- clean Si(100)-p(2×2) with buckled dimers, Si2H6 adsorbed, in-plane cell area 1.18 nm², pressure of the gas 10 Pa: transition-state theory on r²SCAN+rVV10 log10 of the equilibrium fractional coverage by the intact molecule, ignoring reactions (250 °C) -6.1
- amorphous SiO2 with 4.1 OH per nm², bis(ethylcyclopentadienyl)ruthenium adsorbed on a full inhibitor layer of (dimethylamino)trimethylsilane (bound by SiMe3(NMe2) + H* → SiC3H9* + C2H7N; 2.8 per nm²), 1.45 nm² cell, gas at 10 Pa: transition-state theory on optB88-vdW//r²SCAN+rVV10 (remark: not checked against measurements; one patch of a glass that a learned potential made; the slab has a lower form; with estimated vibrations) log10 of the equilibrium fractional coverage by the intact molecule, ignoring reactions (250 °C) -6.8